Formula, Symmetry, System, Method, Remark, Result
Zn4SSe2Te, R3m, "(11-20) slab, 10.0 Å thick film", DFT (r2SCAN), -, surface energy 0.33 J/m²
Pb3Se2Te, P-3m1, "(11-20) slab, 4.4 Å thick film", DFT (r2SCAN), -, mean distance to the nearest neighbour 2.864 Å; distance between the film's outermost nuclei 2.277 Å; shortest distance between two atoms 2.826 Å
Ga5Al2Sb7, I-4m2, "As substituting for Sb (As_Sb) (site 4 of 4), 1 in every 14 substituted", DFT (r2SCAN), -, lattice constant a 4.329 Å; lattice constant c 42.68 Å; mean distance from the doped site to its 4 nearest neighbours 2.514 Å; change in volume per atom -1.593 %
SrCo2Al9, P6/mmm, "Ni substituting for Co (Ni_Co), 1 in every 4 substituted", DFT-PBEsol, -, density of states within about 0.4 eV of the Fermi level 0.242 states/eV per atom
GeSi5C2, P3m1, "(11-20) slab, 8.4 Å thick film", hybrid DFT (HSE06), -, calculated smallest direct gap 0.732 eV
indium monoantimonide-IV, Cmcm, "Te substituting for In (Te_In) (site 2 of 2), 1 in every 12 substituted", HSE03, -, density of states within about 0.4 eV of the Fermi level 0.362 states/eV per atom
CsAsF4 (cesium tetrafluoroarsenite), C2, -, r²SCAN+SOC, -, mean electron effective mass 1.35 electron masses
Mg2RhNiSb2, Ibam, "(010) slab, 6.2 Å thick film", MACE-MPA-0 (machine-learned potential), -, surface energy 0.39 J/m²
CoNi2CuAl4, P4mm, "neutral Ni-on-Al antisite defect (Ni_Al) (next to 6 Al, 4 Cu and 4 Ni), 32-atom host supercell", vdW-DF2, doubtful, net spin moment of the cell 1.642 μB
MoPAs, C2/m, "(110) slab, 11.8 Å thick film", DFT-PBEsol, -, surface energy 1.49 J/m²
Y2Sc3InN6, P2/m, -, DFT (r2SCAN), -, lattice constant a 5.738 Å; lattice constant b 3.307 Å; lattice constant c 8.041 Å
Cd2HgO3, Imm2, "(010) slab, 5.4 Å thick film", DFT (r2SCAN), doubtful, shortest distance between two atoms 2.073 Å